DFT results

Q: What does LAK give for Ag2Cu3Zn (space group P4/mmm)?
A: The calculated bandgap is 0.00 eV.